{"formula": "TiN(100) (clean surface)", "case": "Co(CO)3(NO) adsorbed, 1.16 nm² cell", "xc": "optB88-vdW//r2SCAN+rVV10", "remark": "not checked against measurements; its electronic state is in doubt; the adsorbed molecule has a nearly broken bond", "ΔE_ads for the molecularly adsorbed state (negative = stable) [eV]": -2.23}
{"formula": "a-HfO2 with an OH site density of 6.7 sites/nm²", "case": "full inhibitor layer of 1-octanethiol (bound by OctSH + OH* → C8H17S* + H2O), 1.19 nm² cell, 4.2 molecules per nm²", "xc": "r2SCAN+rVV10", "remark": "one patch of a glass that a learned potential made; the full layer is unfavourable at 200 °C and 100 Pa", "slab highest occupied molecular orbital (HOMO) energy, E − E_vac [eV]": -5.08, "energy of the slab's lowest empty electronic level with the vacuum level at zero [eV]": -2.18}
{"formula": "a-SiO2 with an OH site density of 4.1 sites/nm²", "case": "reaction [C6H5O]* + MoCl5 → Cl* + [C6H5O]MoCl4 at a full inhibitor layer of phenol (bound by phenol + OH* → C6H5O* + H2O; 4.1 per nm²), less one molecule per cell,, 1.45 nm² cell", "xc": "rev-vdW-DF2//r2SCAN+rVV10", "remark": "not checked against measurements; one patch of a glass that a learned potential made; the slab has a lower form", "ΔE, separated reactants → adsorbed products [eV]": -0.48, "overall reaction energy, separated reactants to separated products [eV]": 0.37}
{"formula": "0.50 ML O/W(110) in the (2×1) phase (3-fold hollow sites)", "case": "reaction MoO2Cl2 → MoOCl2* + O* at a full inhibitor layer of aniline (bound by aniline → C6H6N* + ½ H2; 3.5 per nm²), 1.70 nm² cell", "xc": "rev-vdW-DF2//r2SCAN+rVV10", "remark": "not checked against measurements", "ΔE, separated reactants → adsorbed products [eV]": -0.20}